| crystal | symmetry | case | method | remark | result |
|---|---|---|---|---|---|
| Cl on O's site in amorphous In-Ga-Zn oxide (In:Ga:Zn = 1:2:1) | - | at an O site originally bonded to Ga at 1.84 Å, Ga at 1.87 Å, Zn at 2.33 Å, Fermi level at the conduction band minimum, against ½Cl2 and ½O2 | HISS | a learned potential made the glass; not checked against measurements; one site in one model | formation energy (charge +1) 1.63 eV; formation energy (charge -1) 2.98 eV |
| initially bare monoclinic ZrO2(-111), after adsorbing 10.5 HCl per nm² | - | 1.33 nm² cell | r2SCAN+rVV10 | a rebuilt layer, which a real surface needn't reach | mean Bader charge before the modification (surface Zr bonded to 1 Cl of the added atoms) 2.65 e; mean Bader charge after the modification (surface Zr bonded to 1 Cl of the added atoms) 2.65 e; mean length of the intact back bonds to O before the modification (surface Zr bonded to 1 Cl of the added atoms) 2.160 Å; mean length of the intact back bonds to O after the modification (surface Zr bonded to 1 Cl of the added atoms) 2.148 Å |
| a-Al2O3 with a surface OH coverage of 7.2 per nm² | - | reaction [C2H5O]* + Ru(tmm)(CO)3 → [C2H5O]Ru(tmm)(CO)2* + CO (Ru(tmm)(CO)3 = tricarbonyl(trimethylenemethane)ruthenium) at a full inhibitor layer of ethanol (bound by EtOH + OH* → C2H5O* + H2O; 5.4 per nm²), less one molecule per cell,, in-plane cell area 1.11 nm² | r2SCAN+rVV10 | not checked against measurements; one patch of a glass that a learned potential made; the separated products may be too high; the slab has a lower form | reaction energy (from the separated reactants to the separated products) 1.22 eV |
| amorphous InGaZnO4 | - | Ga atom (bonded to 5 O; 3.35 Å from the defect) at an O vacancy holding one H (charge +1; as H on metal; the missing O was bonded to 1 In, 1 Ga and 1 Zn; nearest metals Zn at 2.0 Å, Ga at 2.0 Å, In at 2.5 Å, Ga at 2.7 Å and Ga at 3.1 Å) | DFT (r2SCAN) | not checked against measurements; a learned potential made the glass; without the cell's charged background, about 0.2 eV higher per unit of positive charge; with the core hole its sign may differ | initial-state Ga 1s binding-energy shift (relative to its element's mean in the defect-free film) -0.02 eV; initial-state Ga 1s binding-energy shift (relative to the same atom without the defect) 0.07 eV |
| wurtzite GaN with Sr on 12.5% of the cation sites and Sn on 12.5% of the cation sites | - | stress-free, one quasi-random Ga36Sr6Sn6N48 cell | hybrid DFT (HSE06) | not checked against measurements | electromechanical coupling kt² 2.0 % |
| Al(CH2CHCH2)I* dissociation into AlI* and CH2CHCH2* on the Al/Rh-terminated RhAl(110) surface | - | - | harmonic transition-state theory on rev-vdW-DF2 | this method missed its lab check on barriers | log10 of the forward rate constant in s⁻¹ (200 °C) 9.2; log10 of the forward rate constant in s⁻¹ (300 °C) 9.8; log10 of the forward rate constant in s⁻¹ (400 °C) 10.2; log10 of the backward rate constant in s⁻¹ (300 °C, per site at unit coverages) 7.3 |
| SiCl2I2 on the Si-terminated C49-TiSi2(021) surface (a < c < b) | - | - | r2SCAN+rVV10//rev-vdW-DF2 | the same calculation in rev-vdW-DF2 missed its lab check on binding energies | harmonic free energy of adsorption at 10 Pa (200 °C) 0.80 eV; harmonic free energy of adsorption at 10 Pa (300 °C) 1.05 eV; harmonic free energy of adsorption at 10 Pa (400 °C) 1.31 eV |
| CaTiO3-based perovskite alloy with 4 La on the Ca sublattice and 4 Ga on the Ti sublattice per 8 formula units | - | single quasirandom supercell with P1 symmetry at zero stress, pseudocubic axes a, b, c from shortest to longest | DFT (PBEsol) | not checked against measurements; the perovskite cell's tilts and polarity may come from its cation order; includes local shifts around the defects | mean polar displacement of Ti along a 0.017 Å; mean polar displacement of Ti along b 0.020 Å; mean polar displacement of Ti along c 0.024 Å |
| non-crystalline SiC hydrogenated to 42 at.% H (cell formula Si40C44H60) | - | one Cl2 molecule, energetically preferred site in one glass model, centered 2.26 Å from the nearest atom of the unperturbed network, closest approach Cl–H at 2.22 Å | r2SCAN on r2SCAN+rVV10 geometries | not checked against measurements; the glass is a bond-switching model; for the intact gas, which may also react with the glass | solution energy (from the free gas, negative if bound) 1.03 eV |
| gas-phase dissociative ionization e⁻ + AlMe(OMe)2 → AlMe(OMe) + OCH3⁺ (rearranged) + 2 e⁻ | - | - | ωB97M-V//ωB97X-D3(BJ) | not checked against measurements | thermochemical threshold energy at 0 K 12.13 eV |
| hydroxyl-terminated wurtzite ZnO(0001) with bridging OH at a surface density of 5.6 nm⁻² | - | surface Zn atom (bonded to 4 O, and to O of the adsorbate; 1.1 Å below the adsorbate-free surface's top heavy atom) beside the adsorbed product of the step OH* + CF3COOH → O2CCF3* + H2O, coverage 0.92 × 10¹⁴ cm⁻² | PBEsol ΔSCF on r2SCAN+rVV10 geometries | its lab check passed, but had no case like this; the slab has an unscreened polarization field; the slab's own field lowers the top's lines by roughly 0.2 eV against the substrate's; its calibration, in a metal, may not carry over; the product may have lower forms | core-level Zn 2p3/2 binding energy (from the vacuum level of the adsorbate-free surface, calibrated to one measured line) 1024.46 eV |
| a-SiO2 with a surface OH coverage of 4.1 per nm² | - | reaction O-[C3H9Si]* + Mo(NtBu)2(NMe2)2 → O-Mo(NtBu)2(NMe2)* + [C3H9Si]NMe2 (Mo(NtBu)2(NMe2)2 = bis(tert-butylimido)bis(dimethylamido)molybdenum) at a full inhibitor layer of (dimethylamino)trimethylsilane (bound by SiMe3(NMe2) + H* → SiC3H9* + C2H7N; 2.8 per nm²), less one molecule per cell,, 1.45 nm² slab cell, gas phase at 10 Pa | transition-state theory on rev-vdW-DF2//r2SCAN+rVV10 | not checked against measurements; an unconfirmed saddle; one patch of a glass that a learned potential made; the slab has a lower form; with estimated vibrations | log10 of the net rate per site in s⁻¹, ignoring competing reactions (150 °C) -25.4; log10 of the net rate per site in s⁻¹, ignoring competing reactions (250 °C) -21.4; log10 of the net rate per site in s⁻¹, ignoring competing reactions (350 °C) -18.7 |
| gas-phase reaction PH2(OiPr) → PH + iPrOH | - | - | CCSD(T)//PBE0-D3(BJ) | not checked against measurements; the products need a change of spin | activation enthalpy at 298 K (one step) 261.2 kJ/mol |
| Heusler LuNi2Sn | - | - | r2SCAN + Boltzmann transport with electron-phonon scattering | this method missed its lab check | phonon-limited resistivity at 295 K 48.5 μΩ cm; electron mean free path at 295 K, as ρλ over the phonon-limited resistivity 2.67 nm |
| perovskite-structured SrTiO3 | - | coherently strained (110) film, biaxial ε∥ = -0.5%, C2/m symmetry, referred to pseudocubic axes with b ≥ a | DFT-LDA | the same calculation in r2SCAN+rVV10 missed its lab check; functionals disagree on whether it's polar; r2SCAN+rVV10 missed a lab check of how strain shifts anatase's soft mode; omits the quantum motion that keeps real SrTiO3 non-polar | soft-mode frequency along a 69 cm-1; soft-mode frequency along b 82 cm-1; soft-mode frequency along c 82 cm-1; soft-mode share of the ionic permittivity along a 0.97; soft-mode share of the ionic permittivity along b 0.96; soft-mode share of the ionic permittivity along c 0.98 |
| Cu | Fm-3m | Ta-O pair (Ta on Cu's site and interstitial O), 108-site supercell, 1.91 Å apart, sharing 4 host neighbours, O beside 5 Cu | PBEsol on rescaled r2SCAN geometries | not checked against measurements | binding energy (positive if they attract) 0.993 eV |
| gaseous MoCp2H2 | - | name: bis(cyclopentadienyl)dihydridomolybdenum | binary-encounter-Bethe (BEB) theory on Hartree-Fock orbitals with an ωB97M-V threshold | not checked against measurements; Hartree-Fock's electronic state may differ from DFT's | electron-impact ionization rate coefficient (Maxwellian electrons, kT = 2 eV) 2e-15 m³/s; electron-impact ionization rate coefficient (Maxwellian electrons, kT = 3 eV) 1e-14 m³/s; electron-impact ionization rate coefficient (Maxwellian electrons, kT = 5 eV) 5.1e-14 m³/s; electron-impact ionization rate coefficient (Maxwellian electrons, kT = 10 eV) 2.2e-13 m³/s |
| gas-phase reaction GaMe2Cl + HF → GaMe2F + HCl | - | - | CCSD(T)//PBE0-D3(BJ) | not checked against measurements; the saddle lies below the separated products; the reactants first form a complex; the barrier from the reactants' complex may be much higher | activation enthalpy at 298 K (one step, from separated reactants) 1.1 kJ/mol |
| gas-phase dissociative ionization e⁻ + ZrF2(NMe2)2 → ZrF2(NMe2) + NMe2⁺ + 2 e⁻ | - | - | r2SCAN-D4//ωB97X-D3(BJ) | not checked against measurements; a ground state's spin is unsure; the ion is taken intact, though it has a lower isomer | thermochemical threshold energy at 0 K 12.13 eV |
| perovskite-structured BaTiO3 | - | coherently strained (110) film, biaxial ε∥ = 0%, R3m symmetry, referred to pseudocubic axes with b ≥ a | DFT (PBEsol) | the same calculation in r2SCAN+rVV10 missed its lab check; the cell is polar, so this may be a frozen ferroelectric's response; r2SCAN+rVV10 missed a lab check of how strain shifts anatase's soft mode | soft-mode frequency along a 163 cm-1; soft-mode frequency along b 163 cm-1; soft-mode frequency along c 164 cm-1; soft-mode share of the ionic permittivity along a 0.18; soft-mode share of the ionic permittivity along b 0.18; soft-mode share of the ionic permittivity along c 0.27 |
| SiH3Cl adsorbed on Si-terminated Mo3Si(110) | - | - | optB88-vdW//rev-vdW-DF2 | the same calculation in rev-vdW-DF2 missed its lab check | adsorption energy (negative if bound) -1.43 eV; formation energy (against SiH4(g), HCl(g) and H2(g)) -2.22 eV |
| hydroxylated rutile SnO2(110), with 4.7 terminal OH and 4.7 bridging OH per nm², after replacing 7.0 OH per nm² by F | - | 1.29 nm² cell | r2SCAN+rVV10 | sensitive to the slab's thickness | number of broken back bonds in the cell 0.0 |
| neutral C atom interacting with a neutral As atom in vacuum | - | lowest potential curve found, separated-atom asymptote set to zero | scalar-relativistic CCSD(T) | not checked against measurements | interaction energy (0.9 Å apart) 53.08 eV; interaction energy (1 Å apart) 30.99 eV; interaction energy (1.1 Å apart) 16.49 eV; interaction energy (1.2 Å apart) 7.239 eV; interaction energy (1.3 Å apart) 1.585 eV; interaction energy (1.4 Å apart) -1.670 eV |
| clean a-HfO2 | - | etch step CCl4(g) → CCl3 (near the surface, with no covalent bond to it) + Cl (on 1 Hf), where the CCl3 is held as a cation (CCl4 breaking its C-Cl bond), 1.19 nm² slab cell | r2SCAN+rVV10 | not checked against measurements; one patch of a glass that a learned potential made | activation barrier (from the adsorbed state) 0.49 eV; transition-state energy (relative to the separated reactants) -0.41 eV; reverse barrier 0.08 eV; overall barrier (largest rise from any state to a later one) 0.49 eV |